Computed values

[r2SCAN ΔSCF on r2SCAN+rVV10 geometries] bare, distorted (100) surface of cubic TaN, Cl atom (bonded to Ta of the surface) of reacted SiHCl3 (split into Cl2HSi (on Ta) and Cl (on Ta)), coverage 0.65 × 10¹⁴ cm⁻² (remark: its lab check passed, but had no case like this; the thin slab distorts; the surface is metastable, as it has a lower form; the slab is probably too thin, so it may be 0.4 eV off; other products may be lower): Fermi-referenced Cl 2p3/2 XPS binding energy calibrated to a single measured peak = 198.50 eV
[optB88-vdW//rev-vdW-DF2] the reaction SiH3SiH2* → SiH3* + SiH2* on Ni/Si-terminated NiSi(111) (remark: the same calculation in rev-vdW-DF2 missed its lab check; the saddle has no imaginary mode on a rigid slab; an earlier saddle may be higher): barrier height from the adsorbed reactant to the transition state = 0.29 eV
[r2SCAN+rVV10] FE HfO2(111) (Pca2_1) between Si-terminated CoSi2(111) plates with no voltage across them, single-domain film of 6 cation layers, abrupt interfaces, fluorite CoSi2 coherently strained to the film, cubic fluorite as the polarization reference (remark: this method missed its lab check; the electrode is strained by up to 5.3%; includes any change in the interface's bonding): electron barrier with polarization pointing away from the electrode minus that with it pointing toward the electrode = -0.29 eV, thick-film-scaled ΔΦB for electrons (P away from electrode − P toward electrode) = -0.26 eV, effective screening length λ = -0.036 Å
[rev-vdW-DF2] *Al(C2H5)2 + *TaCl5 → *Al(C2H5)2Cl + *TaCl4 on Al-terminated Al3Ta(110): Ta–Cl distance in the transition state, breaking bond = 3.17 Å, Al-Cl bond length in the transition state (forming bond) = 3.32 Å, absolute value of the transition-state imaginary frequency, frozen slab = 65 cm-1, net Bader charge of the adsorbate at the transition state = -2.51 e, zero-point energy contribution to the forward activation barrier = 0.01 eV
[GGA-PBEsol] Al-Sc compound Al3Sc (Pm-3m), Ag_Al center (remark: not checked against measurements): E_f − E_f,min for Ag sites, Al-rich limit bounded by zero native defect formation energy = 0.00 eV, E_f − E_f,min for Ag sites, Sc-rich limit bounded by zero native defect formation energy = 0.00 eV, defect formation energy relative to the lowest-energy Ag site, with chemical potentials halfway between their extremes = 0.00 eV
[r²SCAN] reduced-density amorphous InGaZnO4 (ρ = 5.53 g cm⁻³), In atom (bonded to 5 O; 3.95 Å from the defect) at interstitial H (charge +1; as a hydroxyl; nearest metals Zn at 2.5 Å, Ga at 2.7 Å, In at 2.8 Å, Zn at 2.9 Å and Zn at 3.0 Å) (remark: not checked against measurements; a learned potential made the glass; without the cell's charged background, about 0.2 eV higher per unit of positive charge; with the core hole its sign may differ): initial-state In 1s core-level binding energy shift relative to the In average in the defect-free film = 0.00 eV, initial-state indium 1s core-electron binding energy minus that of the same atom without the defect = 0.09 eV
[HSE06 (relaxed in HSE06)] N on O's site in amorphous In-Ga-Zn oxide (In:Ga:Zn = 2:1:3), at an O site originally bonded to Zn at 1.85 Å, Zn at 2.10 Å, In at 2.15 Å (remark: a learned potential made the glass; not checked against measurements, and a related check on crystals missed; the RPA puts such levels lower in energy; one site in one model): charge-state transition level (-/+) under the CBM = 0.52 eV
[r²SCAN] amorphous Ga2O3, Ga atom (bonded to 5 O; 3.22 Å from the defect) at an O vacancy holding one H (charge +1; as H on metal; the missing O was bonded to 4 Ga; nearest metals Ga at 1.8 Å, Ga at 2.1 Å, Ga at 2.2 Å, Ga at 2.3 Å and Ga at 3.4 Å) (remark: not checked against measurements; a learned potential made the glass; without the cell's charged background, about 0.2 eV higher per unit of positive charge; with the core hole its sign may differ): initial-state Ga 1s core-level binding energy shift relative to the Ga average in the defect-free film = 0.31 eV, initial-state gallium 1s core-electron binding energy minus that of the same atom without the defect = 0.08 eV
[scalar-relativistic LDA] isolated system of one neutral oxygen atom and one neutral selenium atom, lowest state found, head-on (180° c.m. scattering), c.m. energies (remark: not checked against measurements): minimum approach distance at an energy of 1000 eV = 0.4083 Å, minimum approach distance at an energy of 3000 eV = 0.2633 Å
[transition-state theory on HSE06-D3(BJ)//r2SCAN+rVV10] amorphous SiO2 surface bearing 4.1 OH groups per nm², reaction [C4H12NSi]* + Ru(dmbd)(CO)3 → [C4H12NSi]Ru(dmbd)(CO)2* + CO (Ru(dmbd)(CO)3 = tricarbonyl(2,3-dimethylbutadiene)ruthenium) at a full inhibitor layer of bis(dimethylamino)dimethylsilane (bound by SiMe2(NMe2)2 + H* → SiC4H12N* + C2H7N; 2.1 per nm²), in-plane cell area 1.45 nm², pressure of the gas 10 Pa (remark: not checked against measurements; an unconfirmed saddle; one patch of a glass that a learned potential made; the slab has a lower form; with estimated vibrations): Arrhenius parameter Ea for the rate constant from the adsorbed state at 250 °C = 2.02 eV, log10 of the first-order rate constant for reaction of the adsorbed species, in s⁻¹, at 250 °C = -8.4, log10 of the reverse rate constant in s⁻¹ at 250 °C = 6.1, decadic logarithm of the reaction probability per incident molecule at 250 °C = -20.5
[r2SCAN-D4//ωB97X-D3(BJ)] gaseous TaClBr3, name: tribromochlorotantalum (remark: not checked against measurements): vertical ionization energy = 7.12 eV, ionization energy (adiabatic) = 6.82 eV, electron affinity (vertical) = 1.69 eV, EA_adiab = 1.92 eV, anion vertical detachment energy = 2.27 eV
[harmonic transition-state theory on RPBE//rev-vdW-DF2] reaction Mo((CH3)3CN)2(NH)* → Mo((CH3)3CN)2* + NH* on Mo/N-terminated β-Mo2N(001) (remark: the program warned about an electronic state): log10 of the site-normalized backward rate constant in s⁻¹ at unit coverages, 300 °C = 0.2